Zr2As3PS12 (Pm) (+1.5% shear strain between [001] and [010]) was studied in PBE, where its lowest optical phonon at the zone centre (negative if imaginary) equals 50.34 cm⁻¹. Within rev-vdW-DF2, hexagonal BeC₂In₂Si (P6̄m2, no. 187) is found to have a volume of 16.3 Å³/atom. cubic PtSiTi (F4̄3m, no. 216) was studied in PET-OMat-S (machine-learned potential), where its volume equals 17.1 Å³/atom. Within PBEsol, trigonal MnNiSe₂ (P3̄m1, no. 164) (keeping the FeNiSe₂ lattice) is found to have a density of states within about 0.2 eV of the Fermi level of 0.619 states/eV per atom, a mean Fermi velocity of 3.329 10⁵ m/s, a spin polarisation near the Fermi level of -14.42 % and a largest spin moment on one atom of 2.866 μB.